Computed values

We ran LDA on a two-dimensional structure of BiSbSeTe2 and found that its VBM depth below vacuum is 5.42 eV.
We ran HSEsol on a rhombohedral ordered In0.4Al0.6P(11-20) slab [No. 160] (6.0-Å-thick slab) and found that its VBM depth below vacuum is 5.99 eV.
We ran rVV10 on a two-dimensional structure of monoclinic Sn2PtS4Se2 [No. 8] (1 ML) (remark: doubtful) and found that its VBM depth below vacuum is 6.14 eV.
When an orthorhombic Zn2HfO4(010) slab [No. 55] (4.8-Å-thick slab) is calculated with HSE06, the VBM depth below vacuum is 6.86 eV.